Calculated properties

Cs2NaRuCl6 in P-3m1 was studied in r2SCAN+rVV10, where its formation energy per atom equals -1.76 eV per atom.
B1 Ba1 K1 O8 P2 in Cc, #9 was studied in DFT (r2SCAN), where its formation energy per atom equals -2.75 eV per atom.
Within DFT (r2SCAN), barium samarium scandium oxide (BaSm2Sc2O7) in P4_2/mnm, #136 is found to have a formation energy per atom of -3.69 eV per atom.
Within DFT (r2SCAN), intermetallic TiMnRhAl in I-4m2, #119 is found to have a formation energy per atom of -0.66 eV per atom.
Br12 Pr7 Si1 in R-3, #148 was studied in r2SCAN+rVV10, where its formation energy per atom equals -1.89 eV per atom.
lead vanadium chloride (Pb2VCl6) in R-3, #148 was studied in r2SCAN+U+rVV10, where its formation energy per atom equals -1.41 eV per atom.
intermetallic BaSrNiRh in R3m, #160 was studied in r2SCAN+rVV10, where its formation energy per atom equals -0.14 eV per atom.
Within DFT (r2SCAN), intermetallic RhSnBi in F-43m, #216 is found to have a formation energy per atom of -0.20 eV per atom.
Within DFT (r2SCAN), intermetallic Hf2RhIr in Cmcm, #63 is found to have a formation energy per atom of -1.03 eV per atom.
calcium bismuth oxide (Ca4Bi2O) in I4/mmm, #139 was studied in r2SCAN+rVV10, where its formation energy per atom equals -1.76 eV per atom.
C9H12N4O4S in P-1, #2 was studied in r2SCAN+rVV10, where its formation energy per atom equals -0.32 eV per atom.
Fe2PdCl8 in C2/m was studied in r2SCAN+U+rVV10, where its formation energy per atom equals -0.86 eV per atom.
Within DFT (r2SCAN), intermetallic Fe6Ni5Pd in Cmmm, #65 is found to have a formation energy per atom of -0.09 eV per atom.
C14H12BNO8 in P-1, #2 was studied in r2SCAN+rVV10, where its formation energy per atom equals -0.57 eV per atom.
Br2 Cl3 I1 Rb6 in C2/m, #12 was studied in r2SCAN+rVV10, where its formation energy per atom equals -2.07 eV per atom.
P1 Sb6 Ti10 in P-31m, #162 was studied in DFT (r2SCAN), where its formation energy per atom equals -0.72 eV per atom.